DFT results

With rev-vdW-DF2, we obtain for *SiH₃N(CH₃)₂ → *SiH₂N(CH₃)₂ + *H on t-MoSi₂(112) (tetragonal phase, Si-terminated) (remark: this method missed its lab check; the saddle has no imaginary mode on a rigid slab) an activation barrier from the adsorbed reactant of 0.41 eV and an energy of the transition state relative to the gas-phase reactant of -0.87 eV. With rev-vdW-DF2, we obtain for the reaction N2H4* → 2 NH2* on Rh(111) precovered with 3.0 CH2CHCH2 per nm² (1.01 nm² cell) (remark: this method missed its lab check on clean surfaces' barriers) an activation barrier from the adsorbed reactant of 0.33 eV, a reverse activation barrier from the separately adsorbed products of 1.75 eV and an energy of the transition state less that on the clean surface, both relative to the gas of 0.48 eV. With optB88-vdW//rev-vdW-DF2, we obtain for the reaction cyclo[C(CH(CH3)2)CHCH2C(CH3)CHCH]* → cymene* + H* on Ru(10-15) (cymene: p-cymene) (remark: the same calculation in rev-vdW-DF2 missed its lab check) an activation barrier from the adsorbed reactant of 0.53 eV. With r2SCAN+rVV10//rev-vdW-DF2, we obtain for the reaction AlH(CH3)I* → AlHI* + CH3* on Al-terminated Al3Ta(110) (remark: the same calculation in rev-vdW-DF2 missed its lab check; the saddle has no imaginary mode on a rigid slab) an activation barrier from the adsorbed reactant of 0.86 eV and an energy of the transition state relative to the gas-phase reactant of -1.47 eV. With r2SCAN+rVV10//rev-vdW-DF2, we obtain for the H-transfer step from adsorbed CHNH₂ to the Mo(321) surface, CHNH₂* → CNH₂* + H* (remark: the same calculation in rev-vdW-DF2 missed its lab check) an activation barrier from the adsorbed reactant of 0.35 eV. Calculations on the reaction SiIN(CH3)2* → SiN(CH3)2* + I* on Si-terminated C49-TiSi2(021) (axes a < c < b) with RPBE//rev-vdW-DF2 yield an activation barrier from the adsorbed reactant of 0.14 eV. With rev-vdW-DF2, we obtain for the decomposition of adsorbed BC to B and C adatoms on the Si-terminated (111) face of NiSi₂ (remark: this method missed its lab check) an activation barrier from the adsorbed reactant of 2.16 eV. With optB88-vdW//rev-vdW-DF2, we obtain for splitting of chemisorbed AlH₂Cl into adsorbed AlH₂ and a chlorine adatom on Al-terminated θ-CuAl₂(001) (remark: the same calculation in rev-vdW-DF2 missed its lab check) an activation barrier from the adsorbed reactant of 0.18 eV and an energy of the transition state relative to the gas-phase reactant of -1.55 eV. With rev-vdW-DF2, we obtain for the loss of one F atom from adsorbed SiFCH₃ to the Co/Si-terminated CoSi(100) surface, leaving SiCH₃* and F* (remark: this method missed its lab check) an activation barrier from the adsorbed reactant of 0.47 eV. Calculations on the H-transfer step from adsorbed CF₃CHO to the Ir(111) surface, CF₃CHO* → CF₃CO* + H* with rev-vdW-DF2 (remark: this method missed its lab check; the saddle is mainly another motion than the bond's breaking) yield an activation barrier from the adsorbed reactant of 0.18 eV and an energy of the transition state relative to the gas-phase reactant of -0.95 eV. With optB88-vdW//rev-vdW-DF2, we obtain for AlH(N(CH₃)₂)* → Al(N(CH₃)₂)* + H* on the Al/Ni-terminated NiAl(110) surface (remark: the same calculation in rev-vdW-DF2 missed its lab check) an activation barrier from the adsorbed reactant of 0.41 eV. Calculations on breakdown of Al(CH₂CHCH₂)(C₂H₅) already adsorbed on Al/Co-terminated CoAl(110) into Al(C₂H₅)* and CH₂CHCH₂* with optB88-vdW//rev-vdW-DF2 (remark: the same calculation in rev-vdW-DF2 missed its lab check) yield an activation barrier from the adsorbed reactant of 0.22 eV. Calculations on 1,3-CHD* → cyclo[CH₂CHCHCHCHCH]* + H* on the Ni(111) surface (chd: 1,3-cyclohexadiene) with optB88-vdW//rev-vdW-DF2 (remark: the same calculation in rev-vdW-DF2 missed its lab check) yield an activation barrier from the adsorbed reactant of 0.26 eV and an energy of the transition state relative to the gas-phase reactant of -1.46 eV. Calculations on the reaction Al(C2H5)(Cp)* → Al(Cp)* + C2H5* on Al/Sc-terminated Al3Sc(111) with optB88-vdW//rev-vdW-DF2 (remark: the same calculation in rev-vdW-DF2 missed its lab check) yield an activation barrier from the adsorbed reactant of 0.66 eV. Calculations on the reaction NO* → N* + O* on N-terminated ε-TaN(10-11) with optB88-vdW//rev-vdW-DF2 (remark: the same calculation in rev-vdW-DF2 missed its lab check) yield an activation barrier from the adsorbed reactant of 0.24 eV. Calculations on the elementary step *SiCl₃ → *SiCl₂ + *Cl on the Ni/Si-terminated (010) facet of NiSi in the cell setting with b < a < c with optB88-vdW//rev-vdW-DF2 (remark: the same calculation in rev-vdW-DF2 missed its lab check) yield an activation barrier from the adsorbed reactant of 0.17 eV.